First-principles data

fluorinated w-ZnO(10-10), 11.9 F nm⁻², surface Zn atom (bonded to 3 F and O, and to O of the adsorbate; 1.3 Å below the adsorbate-free surface's top heavy atom) beside intact adsorbed acetic acid, coverage 0.75 × 10¹⁴ cm⁻² by PBEsol ΔSCF on r2SCAN+rVV10 geometries (remark: its lab check passed, but had no case like this; the surface is metastable, as it has a lower form) -> ΔBE(Zn 2p3/2) vs. the substrate peak 0.41 eV